Formula, System, Functional, Remark, Energy relative to the polar Pca21 phase [meV per formula unit]
P21/c monoclinic HfO2 with cation-site Nb (12.5%) and anion-site N (6.25%), "fully relaxed Hf28Nb4O60N4 supercell, one special quasi-random structure", HSE06 on r2SCAN+rVV10 geometries, not checked against measurements, -80.3
monoclinic (P21/c) ZrO2 with Ti on 9.38% of the cation sites, "stress-free, one quasi-random Zr29Ti3O64 cell", r2SCAN+rVV10, not checked against measurements, -36.1
"antipolar orthorhombic ZrO2 (Pbca) with 3.12 cat.% Al, 3.12 cat.% Y and charge-compensating oxygen vacancies (1.56% of O sites)", "fully relaxed Zr30AlYO63 supercell, one special quasi-random structure", DFT-PBEsol, not checked against measurements, -10.2